Simulation summary

zinc-blende InP, diffusion of the Ge$_{\mathrm{In}}$-V$_{\mathrm{In}}$ complex, -2 charge state
functional: RPA+ on HSE06's orbitals
remark: this method missed its lab check
migration barrier (in all three dimensions): 2.67 eV

(001)-oriented triclinic CuWO$_4$ surface [P-1, No. 2], terminated by O over Cu
functional: r2SCAN meta-GGA
empty surface states below conduction bottom: 0.78 eV
tensile surface stress averaged over directions: 0.6 N/m

bixbyite Sc$_2$O$_3$, diffusion of interstitial Zr, +4 charge state
functional: r2SCAN meta-GGA
migration barrier (in all three dimensions): 2.73 eV

(101)-oriented tetragonal LaFe$_2$Si$_2$ surface [I4/mmm, No. 139], terminated by half a plane of La over Fe
functional: r2SCAN meta-GGA
work function: 2.9 eV

(103)-oriented PbFCl-type PrOCl surface, terminated by Cl over PrO
functional: r2SCAN meta-GGA
remark: 4f levels left out
filled surface states above valence top: 0.26 eV
empty surface states below conduction bottom: 0.28 eV
tensile surface stress averaged over directions: 1.1 N/m

(110)-oriented monoclinic IrVO$_5$ surface [C2/c, No. 15], terminated by half a plane of O over V, O, half a plane of O and O
functional: r2SCAN meta-GGA
work function: 7.9 eV

tetragonal LaZnPO [P4/nmm, No. 129], P on the O site
functional: r2SCAN with HSE06 band edges
transition level above valence band (+3/+1): 0.65 eV
transition level below conduction band (+3/+1): 0.78 eV
transition level above valence band (+1/-1): 0.99 eV
transition level below conduction band (+1/-1): 0.44 eV

(100)-oriented monoclinic Cd$_2$Ge$_2$AsP$_3$ surface [C2, No. 5], terminated by half a plane of P over CdGe, from the bulk band edges
functional: r2SCAN meta-GGA
ionization energy: 5.4 eV